Computed values

| Compound | Symmetry | Case | Functional | Remark | Result |
|---|---|---|---|---|---|
| dissociation of adsorbed SiH$_2$Cl$_2$ into adsorbed SiH$_2$Cl and Cl on the Co-covered, Si-terminated CoSi$_2$(111) surface (5.4 Co nm⁻²) | - | surface cell area 1.12 nm² | harmonic transition-state theory on r²SCAN+rVV10//rev-vdW-DF2 | the same calculation in rev-vdW-DF2 missed its lab check on clean surfaces' barriers; may include the slab's own magnetism; the barrier may be far too high, as the path may not begin at the reactant's lowest pose; the program warned about an electronic state | log10 of the backward rate constant in s⁻¹ (300 °C, per site at unit coverages) -7.9 |
| Nb4N3 | I4/mmm | Cl migration by the interstitial mechanism, on the way Cl takes a site of N and pushes that atom out, in the fastest direction, along [001], under 1 bar of Cl2, as if the solution stayed dilute and no compound formed | RPBE + harmonic transition-state theory on rescaled r²SCAN geometries and vibrations | not checked against measurements; the small cell strains the saddle, raising its energy; a lower path may have been missed | log10 of the permeability in atoms/(m s) (100 °C) -74.1; log10 of the permeability in atoms/(m s) (400 °C) -33.1; log10 of the permeability in atoms/(m s) (800 °C) -14.1 |
| amorphous ternary oxide containing gallium and zinc in a mole ratio of 1 to 5 | - | O atom (bonded to 4 Zn; 3.74 Å from the defect) at an O vacancy (charge +2; the missing O was bonded to 4 Zn; nearest metals Zn at 1.6 Å, Zn at 1.9 Å, Zn at 2.2 Å, Zn at 2.5 Å and Zn at 3.1 Å) | r2SCAN | such values missed their lab check; a learned potential made the glass; includes a lasting rearrangement of the glass; the sign means little, as η is near 1 | quadrupole coupling C_Q of ¹⁷O -1.42 MHz; field-gradient asymmetry η 0.98 |
| monoclinic ZrO$_2$ | No. 14 | La–vacancy defect pair (La$_\text{Zr}$–Vac$_\text{O}$), most stable configuration of each charge state | HSE06 | not checked against measurements | transition level above valence band (0/-1) 4.56 eV; pressure coefficient of the transition level's height above the valence band (0/-1) 8 meV/GPa; pressure coefficient of the transition level's depth below the conduction band (0/-1) -12 meV/GPa |
| Zn_2 cluster on the bare TiSi$_2$(001) surface of the C54 phase | - | lowest energy found, reactions with the surface allowed | r²SCAN+rVV10 | it reacts with the surface, and a lower structure may well be missing; the thin slab distorts; the surface is metastable, as it has a lower form | shortest Zn-Zn distance within the cluster 2.56 Å; shortest distance to a surface Si atom 2.38 Å; net Bader charge on the cluster -0.20 e; net Hirshfeld spin moment on the cluster 0.0 μB; adhesion energy against the free cluster frozen in this shape (positive if bound) 3.18 eV |
| an extra Ir atom in borosilicate glass with four B to 15 Si | - | charge 0, mean over cells | r2SCAN | the glass is a bond-switching model | Bader charge of Ir (at the start of migration) -0.14 e; net spin moment (at the start of migration) 1 μB; distance from Ir to its nearest atom (at the start of migration) 1.88 Å; strain energy of the glass (at the start of migration) 5.92 eV |
| Mo–(CH$_3$)$_3$CN bond scission step Mo((CH$_3$)$_3$CN)2(N(CH$_3$)$_2$)2* → Mo((CH$_3$)$_3$CN)(N(CH$_3$)$_2$)2* + (CH$_3$)$_3$CN* on an Mo(321) surface carrying 7.8 O atoms nm⁻² | - | surface cell area 1.67 nm² | harmonic transition-state theory on rev-vdW-DF2 | this method missed its lab check on clean surfaces' barriers; may be too fast, as any rise to the separated fragments isn't counted | log10 of the reaction probability per collision from the gas (300 °C, if the layer doesn't block it) 0.0 |
| LiNbO3-type LiTaO$_3$ | - | Ag at the Ta position (Ag$_\text{Ta}$) | HSE06 | less sure for a partly filled d or f shell; a charge may not be stable; the host's gap is unsure | transition level above valence band (0/-1) 1.63 eV; transition level below conduction band (0/-1) 3.80 eV; transition level above valence band (-1/-2) 1.79 eV; transition level below conduction band (-1/-2) 3.63 eV |
| wurtzite GaN | No. 186 | Sb at the Ga position (Sb$_\text{Ga}$), orientation-averaged, 1E20 defects/cm3, defect charge +1 e, 1 unpaired e⁻, free-carrier scattering not included | PBEsol (partly with r²SCAN force constants) + T-matrix and Boltzmann transport | the same calculation in r2SCAN missed its lab check on dopants that give free carriers; the defect's scattering is probably a little low; leaves out scattering by the defect's spin or reorientation | lattice thermal conductivity at 300 K (with only the defect's force-constant change) 85.9 W/(m K) |
| amorphous InGaZnO_x (In/Ga/Zn molar ratio 3/1/2) | - | Zn atom (neighbours O at 2.00, 2.06, 2.08, 2.15 and 2.15 Å; nearest metal Zn at 3.04 Å; 2.56 Å from the defect) at interstitial H (charge +1; as a hydroxyl; nearest metals In at 2.4 Å, In at 2.4 Å, Ga at 2.4 Å, Zn at 2.6 Å and Zn at 3.2 Å) | HSE06 on r²SCAN geometries | such values missed their lab check; a learned potential made the glass | quadrupole coupling C_Q of ⁶⁷Zn -8.0 MHz; field-gradient asymmetry η 0.70 |
| Si-Si bond oxidation of SiH(OSiH$_3$)(SiH$_3$)-SiH$_3$ (cluster model of silicon's native oxide) by H$_2$O$_2$ with HF in aqueous solution | - | 3 extra explicit H2O, preassociated etchant at 1 mol/L, multistep oxidation | PBE0-D3(BJ)/SMD//B3LYP-D4 | this method missed its lab check; in ωB97M-V/SMD it lies below a neighboring minimum, so is no barrier from that side | Gibbs energy of the first transition state relative to the separated reactants (Si-O forms and 2 H transfers, 25 °C) 69.9 kJ/mol |
| α-PdCl$_2$(110) | - | reaction Pd* + CH3CN(g) → Pd(CH3CN)* at a top Pd atom (originally bonded to 4 Cl), 1.55 nm² surface cell | RPBE//r²SCAN+rVV10 | not checked against measurements; a state may be metastable | reaction energy of the ligand's uptake 0.01 eV |
| 4H-SiC | - | Cl–H defect pair (Cl$_\text{C}$–H$_\text{i}$), hexagonal C site, spin moment 1 μB in charge state +1 and 0 μB in charge state 0, metastable in charge state +1 | HISS | such barriers missed their lab check, and real ones can be far lower | classical capture barrier from the configuration-coordinate curves (electron capture at charge +1) 0.13 eV; Marcus capture barrier (electron capture at charge +1) 0.03 eV |
| gas-phase EI fragmentation pathway HfF$_4$(AsH$_3$) + e⁻ → HfF$_3$(AsH$_3$) + F⁺ + 2e⁻ | - | - | CCSD(T)//ωB97X-D3(BJ) | not checked against measurements | thermochemical threshold energy at 0 K 24.37 eV |
| monoclinic HfO$_2$($\bar{1}$11) surface, hydroxylated to 2.3 terminal OH nm⁻² and 2.3 bridging OH nm⁻², with 2.3 H$_2$O nm⁻² | - | reaction O-H* + ZnEt2 → O-ZnEt* + C2H6 (first ligand exchange), 1.31 nm² surface cell | HSE06-D3(BJ)//r²SCAN+rVV10 | not checked against measurements | adsorption energy before reaction (negative if bound) -1.13 eV; reaction energy (from the separated reactants to the separated products, at the best site found) -1.97 eV |
| amorphous InGaZnO_x (In/Ga/Zn molar ratio 1/4/1) | - | O atom (bonded to 1 In and 2 Ga; 3.16 Å from the defect) at an O vacancy (charge +2; the missing O was bonded to 1 Ga and 2 Zn; nearest metals Ga at 2.2 Å, Zn at 2.4 Å, Zn at 2.6 Å, Ga at 3.2 Å and Ga at 3.5 Å) | HSE06 on r²SCAN geometries | such values missed their lab check; a learned potential made the glass; includes a lasting rearrangement of the glass | quadrupole coupling C_Q of ¹⁷O 4.42 MHz |
| TiAl | No. 123 | He bound to the Al vacancy, He adjacent to 5 Ti and 7 Al, one Ti_Al antisite formed by Ti vacating its own site | r2SCAN | run without spin, though r2SCAN would give the crystal moments | shortest He-Ti distance 2.79 Å; shortest He-Al distance 2.84 Å; distance of He from the nearest ideal Ti site (a vacated one) 0.01 Å |
| germanium (100)-(2×1) surface passivated with one SH and one H per dimer, SH groups in a line on one side of the dimer row | - | reaction S-H* + InMe3 → S-InMe2* + CH4 (first ligand exchange), 1.28 nm² surface cell | RPBE//r²SCAN+rVV10 | not checked against measurements | adsorption energy before reaction (negative if bound) 0.22 eV; reaction energy (from the separated reactants to the separated products) -1.54 eV; reaction energy (from the separated reactants to the adsorbed products, before desorption) -1.45 eV; desorption energy of the gaseous product -0.09 eV |
| the gas-phase ion-pair formation e⁻ + Hf(vinyl)(NMe2)3 → Hf(vinyl)(NMe2)2⁺ + NMe2⁻ + e⁻ | - | - | r²SCAN-D4//ωB97X-D3(BJ) | not checked against measurements | thermochemical threshold energy at 0 K 8.95 eV |
| ordered Ga$_{0.5}$Al$_{0.5}$Sb | No. 115 | Te at the Sb position (Te$_\text{Sb}$), ordered alloy | HSE06 | this method missed its lab check | highest stable charge 1 e; lowest stable charge 0.00 e |
| amorphous In-Zn oxide (In:Zn = 2:1) | - | O atom (neighbours Zn at 2.07 Å (which has 4 O), In at 2.12 Å (5 O), In at 2.14 Å (6 O), In at 2.15 Å (5 O)), defect-free, quenched sample 4, 1 eV broadening, energy scale calibrated to ZnO's measured peak | LAK with a full core hole on r²SCAN geometries | such values missed their lab check; a learned potential made the glass | onset of the O K-edge absorption (where the cross-section reaches 0.25 Mb) 531.54 eV; centroid of the O K-edge absorption (over 528 to 548 eV) 538.38 eV; peak energy of the O K-edge absorption (1st of 2 peaks) 532.8 eV; peak energy of the O K-edge absorption (2nd of 2 peaks) 538.0 eV |
| an O vacancy near the interface of SiO2 on the polar faces of 4H-SiC (model 3) | - | 0.6 Å into the amorphous SiO2 from interface 2, the C face, (000-1), of 4H-SiC against SiO2, total charge 0, reaction: Si-C + H2 → Si-H + H-C | r²SCAN+rVV10 | one path at one site in one model; may include a change elsewhere in the stack; not checked against measurements | forward barrier 2.75 eV; reverse barrier 2.22 eV; reaction energy (final less initial state) 0.53 eV |
| amorphous ternary oxide containing indium and gallium in a mole ratio of 1 to 5 | - | In atom (bonded to 6 O; 2.77 Å from the defect) at an O vacancy holding two H (charge +2; as one H on metal and a hydroxyl; the missing O was bonded to 1 In and 2 Ga; nearest metals Ga at 1.8 Å, Ga at 1.9 Å, In at 2.3 Å, Ga at 3.1 Å and Ga at 3.3 Å) | r2SCAN | not checked against measurements; a learned potential made the glass; without the cell's charged background, about 0.2 eV higher per unit of positive charge; with the core hole its sign may differ | initial-state In 1s binding-energy shift (relative to its element's mean in the defect-free film) -0.11 eV; initial-state In 1s binding-energy shift (relative to the same atom without the defect) 0.17 eV |
| substitutional Si_(1−x)Ti_x (Fd-3m, x = 3.12%, [Ti] = 1.5×10²¹ cm⁻³) | - | without spin-orbit coupling, periodic arrangement of neutral dopant atoms, undoped bulk r2SCAN cell dimensions | r2SCAN | not checked against measurements | mean energy of the Ti d level in the valence band (above the valence band edge) -0.49 eV; bottom of the Ti d level in the valence band (above the valence band edge) -1.28 eV; top of the Ti d level in the valence band (above the valence band edge) -0.080 eV; filling of the Ti d level in the valence band 100 %; share on Ti of the Ti d level in the valence band 34 % |